First-principles data

Calculations on the (100) Ag8Al surface (I4/mmm) (17.1 Å film) with r²SCAN+D4 yield a workfunction of 4.11 eV.
Calculations on the (110) TiNiAl2 surface (P4/mmm) (4.0 Å film) with DFT-r2SCAN yield a workfunction of 4.34 eV.
With r²SCAN+rVV10+SOC, we obtain for the (101) surface of Sc5Pt4Sn (P4/mmm) (12.8 Å film) a workfunction of 4.02 eV.
Calculations on the (101) Zr2NbSi2 surface (P4/mbm) (11.4 Å film) with DFT-r2SCAN yield a workfunction of 3.61 eV.
With HISS, we obtain for the (100) La5NS4 surface (R-3m) (13.6 Å film) a workfunction of 3.51 eV.
Calculations on a film with its surfaces parallel to the (101) planes of ZrCo2Ni4 (about 11 Å thick (on the ordered crystal's own axes), with Pt for the outermost Ni) with DFT-HSE06 (remark: doubtful) yield a workfunction of 4.84 eV.
Calculations on the (010) Sc6Sb5Se surface (C2/m) (18.3 Å film) with DFT-r2SCAN yield a workfunction of 4.18 eV.
With DFT-r2SCAN, we obtain for the (11-20) surface of SrNiGe2 (R-3m) (6.0 Å film) a workfunction of 3.34 eV.
Measurements on NiSi (Pnma) find a work function of 4.7 eV. Calculations on the (010) surface of NiSi (Pmmn) (9.8 Å film) with DFT-r2SCAN yield a workfunction of 4.98 eV.
With MS0, we obtain for the (0001) Ru3Co surface (P63/mmc) (4.2 Å film) (remark: doubtful) a workfunction of 5.09 eV.
With DFT-HSE06, we obtain for the (110) Zr3ZnN surface (Cmcm) (9.5 Å film) a workfunction of 3.18 eV.
With DFT-HSE06, we obtain for the (110) Mg2YAg surface (F-43m) (9.9 Å film) a workfunction of 3.40 eV.
Calculations on the (110) AuSnSb2 surface (I-42d) (4.5 Å film) with PBEsol+D3(BJ) yield a workfunction of 4.68 eV.
With DFT-PBEsol, we obtain for the (10-10) surface of Y3PdAl3Si2 (P-62m) (11.8 Å film) a workfunction of 2.96 eV.
With HSE06+D3(BJ), we obtain for an ultrathin sheet of ScHf3Te8 (C2/m) (2 layers) (remark: doubtful) a workfunction of 5.67 eV.
Calculations on the (001) Au2Cu surface (I4/mmm) (11.4 Å film) with r²SCAN+rVV10 (remark: doubtful) yield a workfunction of 5.05 eV.